PBEsol ΔSCF on r²SCAN+rVV10 geometries run on (101)-oriented α-cristobalite SiO2 with a single-silanol surface concentration of 4.9 × 10¹⁴ cm⁻², C atom (in C4H12NO3Si; bonded to 2 H, N and C; one of 2 alike) of the adsorbed product of the step O-SiH2(NEt2)* + O3 → O-SiH(NEt2)(OOOH)* (earlier: SiH2(NEt2)2 binds at O-H and loses NEt2 as HNEt2), surface coverage 0.61 nm⁻² (remark: not checked against measurements; the product may have lower forms) finished: C 1s binding energy shift relative to gas-phase SiH2[N(C2H5)2]2 (C bonded to 2 H, N and C) = -0.04 eV